Simulation summary

Within GGA-PBE, a (0 1 0)-oriented monoclinic GeZrO4 surface (P21/m, no. 11) (film thickness 3.7 Å) is found to have an avg. NN distance rNN of 1.830 Å, a geometric slab thickness excluding atomic radii of 2.474 Å and a closest atom–atom distance of 1.788 Å.

Within GGA-PBE, a (1 0 0)-oriented tetragonal Sr2ZrSnO6 surface (I4/m, no. 87) (film thickness 5.8 Å) is found to have an avg. NN distance rNN of 2.104 Å, a geometric slab thickness excluding atomic radii of 4.975 Å and a closest atom–atom distance of 1.918 Å.

The (100) surface of Ni3Fe (Pmmn) (4.1 Å film) was studied in GGA-PBE, where its avg. NN distance rNN equals 2.426 Å, its geometric slab thickness excluding atomic radii equals 1.976 Å and its closest atom–atom distance equals 2.422 Å.

a (11-20)-oriented trigonal GeSiCSn surface (P3m1, no. 156) (film thickness 7.4 Å) was studied in GGA-PBEsol, where its avg. NN distance rNN equals 2.045 Å, its geometric slab thickness excluding atomic radii equals 6.868 Å and its closest atom–atom distance equals 1.775 Å.